Within PBEsol on rescaled r²SCAN geometries, a freestanding 1.74 nm (110) film of TaC in Fm-3m (conduction along [1-10] at 300 K, 11 atomic planes thick) (remark: not checked against measurements) is found to have a Sharvin conductance per unit width with E_F shifted by -0.2 eV of 15.7 G₀/nm, a Sharvin conductance per unit width with E_F shifted by -0.1 eV of 15.4 G₀/nm, a Sharvin conductance per unit width with E_F shifted by +0.1 eV of 15.5 G₀/nm and a Sharvin conductance per unit width with E_F shifted by +0.2 eV of 14.8 G₀/nm.